DFT results

[r²SCAN+SOC] hexagonal Ti3Cr2Si3 in P6_3/mcm, point defect Nb_Ti, site fraction 1/12: density of states within about 0.4 eV of the Fermi energy = 0.730 states/eV per atom